Simulation summary

Formula, Space group, Case, Theory, Remark, Result
La8Ni6CO15, C2/m, -, DFT-HSE06, -, mean density of states in a window of roughly ±0.4 eV centred on EF 0.043 states/eV per atom; electron spin polarization in an energy window around EF 87.83 %; max. atomic spin moment ms 0.997 Bohr magnetons
MnCr₂GeS₆, R3, -, DFT-r2SCAN, -, mean density of states in a window of roughly ±0.4 eV centred on EF 0.228 states/eV per atom; electron spin polarization in an energy window around EF 44.13 %; max. atomic spin moment ms 4.339 Bohr magnetons
wurtzite-derived ZnTiN₂, -, -, DFT (LDA), doubtful: it includes the strain energy of another functional's geometry, enthalpy of formation -1.19 eV per atom
FeCo₅Ga₆, Immm, "(001)-oriented surface, 18.1 Å film", DFT-r2SCAN, -, mean density of states in a window of roughly ±0.2 eV centred on EF 0.469 states/eV per atom
Gd₂Ge₂O₇, C2/m, -, DFT-r2SCAN, doubtful, direction-averaged hole mass mh (harmonic mean) 2.284 m₀
LaZnAsN, R3m, "(112̄0)-oriented surface, 5.9 Å film", mBEEF, -, mean density of states in a window of roughly ±0.2 eV centred on EF 0.761 states/eV per atom
AgHS, C2/m, -, DD-r²SCANH, -, calculated maximum bandgap in the neighbourhood of the Fermi energy 1.990 eV; calculated HOMO-LUMO energy gap ΔEHL 1.990 eV
Ti₅NiGa₄, P4/mmm, "(110)-oriented surface, 5.9 Å film", DFT-HSE06, doubtful, mean density of states in a window of roughly ±0.2 eV centred on EF 0.583 states/eV per atom
Ti₇Ni₃, P6₃mc, "(101̄0)-oriented surface, 13.5 Å film", BLYP, -, mean density of states in a window of roughly ±0.2 eV centred on EF 1.324 states/eV per atom
Sr₂UAg₂S₅, C2/m, -, DFT-PBEsol, -, max. atomic spin moment ms 1.982 Bohr magnetons
PdNiAuIn₂, P3m1, "(112̄0)-oriented surface, 4.4 Å film", DFT-HSE06, -, calculated energy gap 0.00 eV
Ga₄AlBAs₄Sb₂, Cm, -, DFT-HSE06, -, avg. distance from B to its 4 NNs 2.220 Å; avg. distance from Al to its 4 NNs 2.516 Å
Zr₈C₄O₃, C2/m, "B dopant on a C site (B(C)) (site 3 of 3), 1 in 8", DFT-PBEsol, -, mean density of states in a window of roughly ±0.4 eV centred on EF 0.333 states/eV per atom
ordered MoS₀.₅SeTe₀.₅, P3m1, "Bi dopant on a Te site (Bi(Te)), 1 in 4", DFT-r2SCAN, "doubtful: the moment doesn't fit the electron count, so bands are partly filled on this k-mesh", net spin magnetic moment per cell 0.748 Bohr magnetons; max. atomic spin moment ms 0.128 Bohr magnetons
Ag₃TeSe₃Br, R3m, -, DFT (LDA), -, calculated energy gap 0.63 eV
MoMn₂Ga, P4/mmm, "(110)-oriented surface, 4.2 Å film", SevenNet-0 (machine-learned potential), -, surface formation energy 1.79 J m-2
alpha-Sn, Fd-3m, "Te substituting for Sn, 1 in 32", MACE-MPA-0 (machine-learned potential), -, ΔE_sub 0.48 eV
Sc₂CoSnO₆, R3, -, DFT-PBEsol, -, max. atomic spin moment ms 2.517 Bohr magnetons
ordered Sc₀.₆₂₅In₀.₂₅Ga₀.₁₂₅N, Cm, "O dopant on a N site (O(N)) (site 7 of 8), 1 in 32", DFT-HSE06, doubtful: the cell isn't fully relaxed, calculated maximum bandgap in the neighbourhood of the Fermi energy 2.288 eV; calculated HOMO-LUMO energy gap ΔEHL 0.000 eV
Ag₈Sb, I4/mmm, "(100)-oriented surface, 4.3 Å film", DFT-HSE06, -, calculated energy gap 0.00 eV
Ag5Bi2O6, P-31m, "Mn substituting for Ag (3-fold site), 1 in 15", DFT-r2SCAN, -, ΔE_sub -3.43 eV
Ti₂VGe₆, C222, -, DFT-r2SCAN, -, enthalpy of formation -0.30 eV per atom
Sr2AuIn3, Cm, "Tl substituting for In (site 3 of 3), 1 in 12", DFT-r2SCAN, -, a 11.64 Å; cell parameter along the b axis 4.905 Å; c-axis lattice parameter 7.954 Å; average bond length at the dopant site (4 nearest neighbors) 3.018 Å; relative change in mean atomic volume 0.382 %
SrYCuS₃, P2₁/m, "(010)-oriented surface, 3.9 Å film", HISS, -, ionisation energy 5.93 eV